Computed values

At the DD-PBE0 on HSE06 geometries level, C on Si's site next to interstitial C in diamond cubic Si [Fd-3m] (charge 0, spin 1, about D2d symmetry, nucleus: Si with 4 Si at 2.35 to 2.36 Å, 7.22 Å from the atom with the most spin, mean of 8 alike) (remark: the isotropic part lacks core polarization) shows a ²⁹Si isotropic hyperfine coupling constant of -3.55 MHz and an A_dip(²⁹Si) (A∥ = A_iso + 2A_dip) of -0.35 MHz.